Computed values

compound & symmetry & functional & theoretical bandgap [eV] \\
\hline
KBaGaTe$_{3}$ & Cmcm & r2SCAN+rVV10 & 0.67 \\
BaAl2Se4 & P4/nbm & HSE06 & 3.89 \\
Ir$_{2}$S$_{2}$BrCl & Pmm2 & HSE06 & 1.15 \\
Cu$_{2}$SnSiAs$_{4}$ & I$\bar{4}$ & r²SCAN & 0.00 \\